Simulation summary

[PET-OMat-S+D3(BJ) (machine-learned potential)] W₃MoS₈ (P-6m2), V_{Mo}×, 48-atom cell, from the pure elements: formation energy = 6.64 eV
[PBEsol] BiSbSe2Te, neutral Se vacancy (next to 1 Bi and 2 Sb) in a sheet, 20-atom cell, from the pure elements: formation energy = 1.37 eV
[r2SCAN+D3(BJ)-ATM] In₂Ga₃Sb₅ (P1), V_{In}× (site 1 of 2), 30-atom cell, from the pure elements (remark: doubtful: it includes the strain energy of another functional's geometry): formation energy = 2.29 eV
[PBEsol] InGaN₂ (P3m1), Gaᵢ×, 48-atom cell, from the pure elements: formation energy = 4.55 eV
[PET-MAD-S 1.6 (machine-learned potential)] beryllium (P6₃/mmc), Nᵢ×, 36-atom cell, from the pure elements: formation energy = 1.27 eV
[EDIP (force field)] silicon (C2/m), V_{Si}× (site 3 of 4), 48-atom cell, from the pure elements: formation energy = 2.16 eV
[optB88-vdW] Ti₂MoSi₆ (C222), Oᵢ×, 36-atom cell, from the pure elements (remark: doubtful: it includes the strain energy of another functional's geometry): formation energy = -0.47 eV
[LDA] MgCdSSe (P3m1), neutral Cd vacancy, 36-atom cell, from the pure elements (remark: doubtful: it includes the strain energy of another functional's geometry): formation energy = 3.64 eV
[PBE] WMoN₂ (Pmm2), Hᵢ×, 32-atom cell, from the pure elements: formation energy = 1.57 eV
[PBEsol] wurtzite gallium(III) nitride, V_{Ga}×, 36-atom cell, Ga-rich: formation energy = 7.54 eV
[PBE] KScSTe (R3m), Scᵢ×, 28-atom cell, from the pure elements: formation energy = 2.00 eV
[PBEsol] MgCu₂ (Fd-3m), Oᵢ×, 24-atom cell, Cu-rich: formation energy = -1.93 eV
[PBEsol] SnSi7C8 (Pm), neutral C vacancy (site 6 of 8), 32-atom cell, from the pure elements: formation energy = 3.94 eV
[PET-OMat-S (machine-learned potential)] ScAl₅N₆ (R3), V_{N}× (site 2 of 4), 24-atom cell, from the pure elements: formation energy = 4.19 eV
[PBE] TiTaC₂ (R-3m), V_{Ti}×, 28-atom cell, from the pure elements (remark: doubtful: it includes the strain energy of another functional's geometry): formation energy = 6.17 eV
[PBEsol] ZrRu2 (P63/mmc), neutral Zr vacancy, 36-atom cell, Ru-rich: formation energy = 2.89 eV
[PBEsol] HfTiN₂ (C2), V_{Ti}× (site 1 of 3), 36-atom cell, from the pure elements (remark: doubtful): formation energy = 2.92 eV
[MACE-MPA-0+D3(BJ) (machine-learned potential)] pyrochlore cadmium pyroantimonate, V_{Sb}×, 44-atom cell, from the pure elements: formation energy = 12.08 eV
[r²SCAN] copper (Fm-3m), V_{Cu}×, 27-atom cell, from the pure elements: formation energy = 1.04 eV [experiment: Cu (fcc, Fm-3m): vacancy formation energy 1.27 eV (quenching)]
[revPBE] GaAl₃O₆ (R3), V_{Ga}×, 40-atom cell, from the pure elements (remark: doubtful: it includes the strain energy of another functional's geometry): formation energy = 8.25 eV
[PBEsol] Pt₂GeSi (Pmma), V_{Pt}× (next to 2 Ge and 4 Si), 32-atom cell, from the pure elements: formation energy = 2.05 eV
[PBE] W₂MoS₄Se₂, V_{S}× (site 2 of 4) in a sheet, 27-atom cell, from the pure elements (remark: doubtful: it includes the strain energy of another functional's geometry): formation energy = 2.79 eV
[r2SCAN+rVV10] SnSiGe₂S₄Se₄ (Pm), V_{S}× (next to 2 Ge and 1 Sn), 24-atom cell, from the pure elements (remark: doubtful: it includes the strain energy of another functional's geometry): formation energy = 1.30 eV
[PBEsol] BiSbTe₃, V_{Sb}× in a sheet, 20-atom cell, from the pure elements (remark: doubtful: the cell, or its vacuum, may be too small for this result): formation energy = 1.73 eV
[PBEsol] Zn₂SSe (R3m), Se_{S}×, 28-atom cell, from the pure elements: formation energy = 0.27 eV
[SevenNet-l3i5 (machine-learned potential)] CaCdF₄ (R-3m), Cd_{Ca}×, 24-atom cell, from the pure elements: formation energy = 5.24 eV
[r2SCAN+rVV10] HfAgGa₂ (P4/mmm), Hf_{Ga}×, 32-atom cell, from the pure elements (remark: doubtful: it includes the strain energy of another functional's geometry): formation energy = 0.93 eV
[BLYP] Sn₂GeSiO₈ (I-4), V_{O}× (next to 1 Ge), 24-atom cell, from the pure elements (remark: doubtful: it includes the strain energy of another functional's geometry): formation energy = 2.62 eV
[r2SCAN+D3(BJ)] Ti2ZrS6 (P-3m1), neutral S vacancy (site 1 of 3), 36-atom cell, from the pure elements: formation energy = 3.72 eV
[r²SCAN] CdInGaSe₄ (I-4), Liᵢ×, 35-atom cell, from the pure elements: formation energy = -0.79 eV
[PBE] In₂AlGaO₆ (R3), Oᵢ×, 40-atom cell, from the pure elements (remark: doubtful: it includes the strain energy of another functional's geometry): formation energy = 2.38 eV
[SevenNet-0 (machine-learned potential)] BaSrCd₄P₄ (C2/m), Baᵢ×, 30-atom cell, from the pure elements: formation energy = -0.56 eV